Calculated properties

Calculations on monoclinic Sr₂La₂Cr₃MoO₁₂ [C2/m] (start: HSE06) with G0W0 from HSE06 yield a band gap by G0W0 from HSE06 of 1.77 eV, a least direct gap within one spin by G0W0 from HSE06 of 1.85 eV, a splitting of the conduction edge between the spins by G0W0 from HSE06 of 0.70 eV and a splitting of the valence edge between the spins by G0W0 from HSE06 of 0.85 eV. Calculations on monoclinic GeSi₂O₆ [C2/c] with r²SCAN yield a lattice thermal conductivity along a at 300 K by the Boltzmann equation in r2SCAN of 4.93 W/(m K), a lattice thermal conductivity along b at 300 K by the Boltzmann equation in r2SCAN of 2.78 W/(m K), a lattice thermal conductivity along c at 300 K by the Boltzmann equation in r2SCAN of 4.41 W/(m K), a free path beyond which half of the heat is carried at 300 K by the Boltzmann equation in r2SCAN of 6.5 nm, a mean lattice thermal conductivity with one isotope of each element at 300 K by the Boltzmann equation in r2SCAN of 4.04 W/(m K) and a share of the heat-carrying phonons' scattering that is by four-phonon collisions at 300 K by the Boltzmann equation in r2SCAN of 30.1 %. With r2SCAN+rVV10, we obtain for the (0001) surface of hexagonal KSnAs [P6₃mc] (remark: may be polar) a surface energy of 0.5 J/m². With r²SCAN, we obtain for Nb5Rh [Cmmm] a shear modulus of 61 GPa and a Young's modulus of 165 GPa. Calculations on TiVC2 [R-3m] with r²SCAN yield a bulk modulus of 293 GPa. Calculations on the (021) surface of BaSrMgP2 [Cmc21] with r2SCAN+rVV10 (remark: may be polar) yield a surface energy of 0.9 J/m². With HSE06 with spin-orbit coupling, we obtain for orthorhombic ZnBeO₂ [Pna2₁] a band gap by HSE06 with spin-orbit coupling of 4.70 eV. With r2SCAN+rVV10, we obtain for monoclinic HfS₃ [P2₁/m] a bulk modulus of 45 GPa. Calculations on tetragonal Ag₂BeSiS₄ [I-4] with TASK yield a theoretical band gap of 3.6 eV. With r2SCAN, from the optical spectrum, we obtain for monoclinic BiRe₂O₆ [C2/c] a plasma energy of the free electrons of 2.42 eV. With r2SCAN+rVV10, we obtain for Pt2Mo-type MoNi2 [Immm] a theoretical band gap of 0.0 eV. With HSE, we obtain for Hf3TiO8 [I-42m] a theoretical band gap of 5.2 eV. Calculations on Sc3Zr2In3 [Immm] with r²SCAN yield a shear modulus of 45 GPa and a Young's modulus of 113 GPa. With Boltzmann equation in r2SCAN, we obtain for CaFe2O4-type SrY₂O₄ a share of the lattice thermal conductivity that is tunnelling between modes at 300 K by the Boltzmann equation in r2SCAN of 10.62 %, a ratio of the best direction's lattice thermal conductivity to the worst's at 300 K by the Boltzmann equation in r2SCAN of 2.45, a lattice thermal conductivity in its worst direction at 300 K by the Boltzmann equation in r2SCAN of 2.93 W/(m K), a mean width of the phonons, as a share of their frequency, at 300 K by the Boltzmann equation in r2SCAN of 2.40 %, a mean lattice thermal conductivity at 300 K by the Boltzmann equation in r2SCAN of 4.41 W/(m K) and a mean lattice thermal conductivity in r2SCAN at 300 K in grains of 20 nm of 2.44 W/(m K). Experimentally, it has a thermal conductivity of 7.6 W/(m K) (polycrystal, 300 K, 98.8% dense, laser flash). Calculations on tetragonal ordered Sr₀.₅Ca₀.₅Cl₂ [I4₁/a] with Boltzmann equation in r2SCAN+rVV10 yield a mean width of the phonons, as a share of their frequency, in r2SCAN with dispersion forces at 300 K of 11.2 %. With r²SCAN, we obtain for Heusler Pd₂ZrAl a net moment of 0.0 μB per atom. With r²SCAN, we obtain for La2Ir4ZnGe3 [P-4m2] an energy of formation of -0.8 eV per atom. With r²SCAN, we obtain for the (1 0 2) surface of tetragonal BeZnSi₂As₄ [I-4] a surface energy of 0.9 J/m². With fully quasi-harmonic phonons in HSE06 (with r2SCAN's k-mesh correction), we obtain for PrVO4 [I41/a] a mean linear thermal expansion at 300 K in the full quasi-harmonic approximation by HSE06 of 7.5 10⁻⁶/K. With a model fitted to full electron-phonon transport (PBEsol, on bands fitted to HSE06's, with spin-orbit coupling), we obtain for tetragonal MgAl₂GeN₄ [I-42m] a best power factor with electrons, as a mean over directions, by a model fitted to full matrix elements of 37 μW/(cm K²). Calculations on rhombohedral CaNbN₂ [R-3m] with r²SCAN yield a density of 5.53 g/cm³, an energy above competing phases of 19 meV/atom, a cohesive energy of 5.90 eV/atom and a states at Fermi level of 0.41 per eV per atom. With r²SCAN, we obtain for tetragonal Ta [P4₂/mnm] an energy of formation of 0.0 eV per atom. Calculations on the (201) surface of HgCl2 [Pnma] with r2SCAN+rVV10 yield a surface energy of 0.2 J/m². With r²SCAN, we obtain for ThCr2Si2-type BaCu₂S₂ an energy of formation of -1.1 eV per atom.